1. CsNa2F3 in Immm: AK13 mean high-frequency relative permittivity 1.883, isotropically averaged refractive index n(λ → ∞) 1.372
2. orthorhombic Si₂CGe in Pmn2₁, -1.2% uniaxial deformation along [010]: DFT (PBEsol) calculated E_g 0.00 eV
3. MgGaAlSeSTe2 in P1, +1% biaxial strain in the (010) plane: HISS calculated minimum vertical band gap 3.132 eV
4. trigonal Hg₂ZnSe₃ (mercury zinc selenide) in P3m1, at a pressure of 8 GPa: DFT-LDA average volume per atom 23.1 Å³/atom
5. In2Al2NSb3 in P-4m2: HSE06 hybrid DFT ΔE_f 0.03 eV per atom
6. tetragonal IrCoNi₂Si₂ (iridium cobalt nickel silicide) in P4mm: SevenNet-l3i5 (machine-learned potential) average volume per atom 12.1 Å³/atom
7. tetragonal La-Ni-Ru-Sn compound LaNiRuSn₂ in I4̄m2: MACE-MPA-0 (machine-learned potential) ΔE_f -0.41 eV per atom
8. trigonal CsRbLiAlH₆ in P3m1: r2SCAN meta-GGA directional harmonic mean hole mass ⟨1/m_h*⟩⁻¹ 1.131 m_0, frequency of the highest optical mode at Γ in the computed cell 1489 cm^-1, energy of mixing ΔE_mix (reference states: Rb₂LiAlH₆ and Cs₂LiAlH₆, both in space group P3̄m1) 3.872 meV/atom
9. cubic TiRhAs (titanium rhodium arsenide) in F4̄3m: DFT (PBEsol) ΔE_f -0.91 eV per atom
10. orthorhombic NaTlSeTe in I2₁2₁2₁: DFT (PBEsol) speed of sound (shear waves, polycrystal) 0.954 km/s, elastic Debye temperature θ_D 98.32 K
11. cubic Nb-Ru-Cu-Al compound NbRuCuAl in F4̄3m: PET-OMAD-S (machine-learned potential) isotropic shear modulus μ (Hill approximation) 30.52 GPa, Young's modulus E in the Hill approximation 86.66 GPa, stiffness matrix element C11 191.8 GPa, stiffness matrix element C12 173.6 GPa, stiffness matrix element C44 64.45 GPa, polycrystalline Poisson's ratio ν (Hill average) 0.420
12. tetragonal Ca-Ag-Ga compound CaAg₅Ga in I4̄m2: DFT (PBEsol) stiffness matrix element C33 158.2 GPa, stiffness matrix element C44 14.82 GPa, polycrystalline Poisson's ratio ν (Hill average) 0.394, longitudinal wave velocity of the polycrystalline aggregate 3.693 km/s, speed of sound (shear waves, polycrystal) 1.543 km/s, elastic Debye temperature θ_D 196.4 K
13. InGa2Sb3 in I-4m2, at 2 GPa: SCAN+rVV10 average volume per atom 29.3 Å³/atom
14. trigonal VMoSe₃Te in P3m1: rVV10 isotropic shear modulus μ (Hill approximation) 25.34 GPa, Young's modulus E in the Hill approximation 63.83 GPa, stiffness matrix element C11 133.1 GPa, stiffness matrix element C12 37.31 GPa, stiffness matrix element C13 15.27 GPa, stiffness matrix element C33 49.62 GPa
15. rhombohedral YNbN₂ (yttrium niobium nitride) in R3̄m: optB88-vdW average volume per atom 12.5 Å³/atom
16. tetragonal Ba-Sn-Bi compound Ba₂SnBi in P4/mmm: DFT (PBEsol) mean density of states in a window of roughly ±0.4 eV centred on E_F 0.538 states/eV per atom, frequency of the highest optical mode at Γ in the computed cell 121.6 cm^-1
17. hexagonal Zr-Zn compound Zr₅Zn in P6̄2m: r2SCAN meta-GGA unit-cell parameter a 5.450 angstrom, c-axis length 5.095 angstrom, density 6.608 g cm⁻³, average nearest-neighbor distance ⟨d_NN⟩ 3.054 angstrom
18. triclinic KNaCdSiS₂Se₂ in P1: PET-MAD-S 1.6 (machine-learned potential) isotropic shear modulus μ (Hill approximation) 12.34 GPa, Young's modulus E in the Hill approximation 32.75 GPa, polycrystalline Poisson's ratio ν (Hill average) 0.327, longitudinal wave velocity of the polycrystalline aggregate 3.687 km/s, speed of sound (shear waves, polycrystal) 1.868 km/s, elastic Debye temperature θ_D 213.4 K
19. LaNi2As2 in I4/mmm, -1.5% biaxial strain in the (001) plane: HSE06 hybrid DFT calculated E_g 0.00 eV
20. wurtzite MgTe in P63mc: HSEsol calculated E_g 3.19 eV [experimental value: band gap = 3.49 eV (β, wurtzite, direct)]
21. Sc2NiAl in P4/mmm, on the lattice of Sc2NiIn: AM05 mean density of states in a window of roughly ±0.2 eV centred on E_F 0.671 states/eV per atom
22. SrAgO2 in P4/mmm, +0.8% uniaxial strain along [001]: r2SCAN+D4 mean density of states in a window of roughly ±0.2 eV centred on E_F 0.150 states/eV per atom, average electron speed at the Fermi level 8.506 10⁵ m/s, strain energy per atom 0.408 meV/atom, axial stress under uniaxial loading (tensile positive) 1.101 GPa
23. Ta2CdCl6 in C2/m: rVV10 (remark: doubtful) mean density of states in a window of roughly ±0.2 eV centred on E_F 0.332 states/eV per atom
24. triclinic LiAgIn₂Se₃Te in P1: r2SCAN meta-GGA (remark: doubtful) ε_s 9.8
25. tetragonal Au₃AsTe₄ in I4̄2m, using the Cu₃AsTe₄ cell parameters: DFT (PBEsol) mean density of states in a window of roughly ±0.2 eV centred on E_F 0.287 states/eV per atom
26. ZrPdPt7 in Fmm2: DFT-LDA mean density of states in a window of roughly ±0.4 eV centred on E_F 0.857 states/eV per atom
27. tetragonal Ti-Pd-Zn compound Ti₂PdZn in I4/mmm: PBEsol+DMFT largest local d moment surviving at long times in the paramagnet 0.325 μ_B, maximum instantaneous local moment of a d shell 1.709 μ_B, QP mass enhancement 1.303
28. rhombohedral BaCdO₂ (barium cadmium oxide) in R3̄m: r2SCAN meta-GGA lowest optical phonon frequency at Γ (imaginary shown as negative) 73.58 cm^-1, mean high-frequency relative permittivity 4.720, isotropically averaged refractive index n(λ → ∞) 2.172, linear birefringence (e-ray index minus o-ray index) -0.081
29. trigonal AlAsSiSe in P3m1, -1% uniaxial deformation along [112̄0]: optB88-vdW (remark: without LO-TO splitting) highest optical phonon frequency at Γ 490 cm^-1
30. orthorhombic Mo-Ir-Rh compound Mo₂IrRh in Cmmm: MS-PBEl ΔE_f -0.27 eV per atom
31. cubic Ca-Pd-Ag compound CaPdAg₄ in F4̄3m: HSE06 hybrid DFT (remark: without LO-TO splitting) highest optical phonon frequency at Γ 243 cm^-1
32. rhombohedral Cd₂HgMgS₄ (cadmium mercury magnesium sulfide) in R3m: DFT (PBEsol) density 4.934 g cm⁻³, average nearest-neighbor distance ⟨d_NN⟩ 2.496 angstrom, unit-cell parameter a 4.105 angstrom, c-axis length 39.99 angstrom, average nearest-neighbor distance at the 4-coordinate Mg site 2.468 angstrom